{"compound": "perovskite SrTiO3 with 4 Bi for Sr and 4 Sc for Ti in 8 formula units", "system": "one quasi-random cell, stress-free", "method": "r2SCAN+rVV10", "remark": "not checked against measurements", "relative energy ΔE referenced to 0.5 perovskite SrTiO3 and 0.5 perovskite BiScO3 [meV per formula unit]": 95.1}